Simulation summary

At the DFT (r2SCAN) level, CaCu₂Al (P6₃/mmc) shows a Cu–Al nearest-neighbor distance of 2.46 angstrom and a Ca–Cu nearest-neighbor distance of 2.87 angstrom.

According to DFT (r2SCAN), Sr₂Mg₃ (Cmce) has a L* of 87, an a* of 1, a CIE b* of 8 and a C* of 8.

At the DFT (r2SCAN) level, RuAs₄ (P2₁/c) shows an effective electron mass in the b direction of 0.28 mₑ, a me* along a of 0.58 mₑ and an electron effective mass perpendicular to the ab plane of 1.9 mₑ.

According to DFT (r2SCAN), Fe3Co4Pt (P4/mmm) has a magnetic moment at the Co site of 1.95 μ_B and a magnetic moment at the Pt site of 0.39 μ_B.

According to r²SCAN+rVV10, CsLa₂CuS₄ (Cmcm) has a Bader volume averaged over Cs sites of 34.9 Å^3, a Bader volume averaged over La sites of 21.3 Å^3, a Bader volume averaged over Cu sites of 14.3 Å^3 and a Bader volume averaged over S sites of 30.8 Å^3.

According to DFT (r2SCAN), PdCu₅ (C2/m) has a Bader volume averaged over Pd sites of 15.6 Å^3 and a Bader volume averaged over Cu sites of 11.4 Å^3.

According to DFT (r2SCAN), Hf₅NiRu₄ (P4/mmm) has a Bader volume averaged over Hf sites of 13.1 Å^3, a Bader volume averaged over Ni sites of 17.4 Å^3 and a Bader volume averaged over Ru sites of 21.0 Å^3.

At the DFT (r2SCAN) level, ZrAu₂ (P6/mmm) shows a N(EF) with SOC of 0.54 per eV per atom.